DFT results

formula  symmetry  case  theory  remark  formation energy [eV per atom]  measured
Zr2SiGe3  Cm  -  MACE-MPA-0 (machine-learned potential)  -  -0.61  -
Hf2CO  R-3m  -  PBE  -  -1.76  -
SnNiCuAg  Pmn21  -  PBE  -  0.00  -
SnSiO4  Pc  -  MACE-MPA-0 (machine-learned potential)  -  -2.22  -
MoWC  P21212  -  r²SCAN  -  -0.12  -
ZnBeO2  Pmn21  -  PBEsol  -  -2.08  -
Al2Ru4TaTi  R-3m  -  PET-OMAD-S (machine-learned potential)  -  -0.75  -
Fe3Sn  Fm-3m  -  SevenNet-0 (machine-learned potential)  -  0.08  -
Ta2O5  Pmmn  -  SevenNet-0 (machine-learned potential)  -  -2.89  Ta2O5 (phase not stated): formation enthalpy -2100 kJ/mol (298 K)
ZrHf3S4Se4  P3m1  -  PBE+D3(BJ)  -  -1.51  -
MoSn2S6  C2/m  sheet, 1 layer  vdW-DF  -  -0.45  -
BiFeO3  R3c  -  r²SCAN  not the ground state; doubtful: it includes the strain energy of another functional's geometry  -1.40  -
Cr2SbTe  P-6m2  -  PET-OMat-S (machine-learned potential)  -  0.04  -
BiSbSTe2  R3m  atomically thin sheet, 1 monolayer  LDA+SOC  doubtful: it includes the strain energy of another functional's geometry  -0.17  -
Pb4S2SeTe  P2/m  -  PBE  -  -0.50  -
CuLaSbO  P4/nmm  -  PBE  -  -1.69  -
MoTaS2Se2  Pm  atomically thin sheet, 1 monolayer  PBE+D3(BJ)  -  -0.77  -
Ag3Co7Rh2  P3m1  -  MACE-MPA-0 (machine-learned potential)  -  0.21  -
MoW2ReTe8  Pm  -  PET-OMat-S (machine-learned potential)  doubtful: it includes the strain energy of another functional's geometry  -0.10  -
Pt3Au2Ag  Amm2  -  PBE  doubtful: it includes the strain energy of another functional's geometry  0.03  -
zinc-blende GaN  F-43m  -  LDA  doubtful: it includes the strain energy of another functional's geometry  -0.80  GaN (P63mc): formation enthalpy -160 kJ/mol, or -0.85 eV/atom
InYSi2O7  C2  -  PBE  doubtful: it includes the strain energy of another functional's geometry  -2.74  -
Cu2HgAgLa4Sb8  I-42m  -  LDA  doubtful: it includes the strain energy of another functional's geometry  -0.70  -
GaAlCdS4  I-4  -  PET-OMAD-S (machine-learned potential)  -  -0.84  -
Zn3SeS2  Imm2  -  r²SCAN  -  -0.93  -
Ru2Br3I3  Amm2  -  PBE  doubtful: it includes the strain energy of another functional's geometry  -0.30  -
MoTiN2  P-3m1  -  LDA  doubtful: it includes the strain energy of another functional's geometry  -1.65  -
SnHgNb4Ta2  Pm  -  SevenNet-l3i5 (machine-learned potential)  -  0.00  -
Pt2Mo-type VNi2  Immm  -  PBE  doubtful: it includes the strain energy of another functional's geometry  -0.23  -
HfZrTiSe6  R3  sheet, 1 layer  PBE+D3(BJ)  -  -1.14  -
Sr2Ir3O8  R-3m  -  LAK  doubtful: it includes the strain energy of another functional's geometry  -1.67  -
In2Al7Ni6  R3  -  PBE  -  -0.49  -